Simulation summary

Formula  Space group  Case  Theory  Remark  Result
Hg2Zn6S5Se3  R3m, No. 160  neutral antisite Se on the S sublattice (site 1 of 5), 48-atom host supercell, chemical potentials taken from the elemental phases  GGA-PBEsol  -  formation energy E_f 0.11 eV
GaB2As2Sb  Imm2, No. 44  -  PET-MAD-S 1.6 (machine-learned potential)  without LO-TO splitting  highest phonon wavenumber at q = 0 (without LO–TO splitting) 628 cm⁻¹
ScAgTe2  P-421m  -  GGA-PBEsol  -  heat of formation -0.78 eV/atom
MgRu2Al3  P4/mmm  (110) surface, 8.7 Å film  HISS  -  DOS near EF (about ±0.2 eV) 0.320 states/eV per atom
Ca2TiIr3  P6_3/mmc, No. 194  -  r²SCAN  -  DOS near EF (about ±0.4 eV) 0.647 states/eV per atom
PtIn2  I4/mcm  (101) surface, 10.6 Å film  r²SCAN+SOC  -  γ_surf 0.81 J/m²
TaGaOCl4  -  substitutional Br impurity at the Cl site in a sheet, 1 of 16 replaced  HSE  -  ionization energy 7.62 eV
BaSc2Pt2  I4/mmm, No. 139  neutral antisite Sc on the Ba sublattice, 25-atom host supercell, chemical potentials taken from the elemental phases  SG4  doubtful: it includes the strain energy of another functional's geometry  formation energy E_f 0.91 eV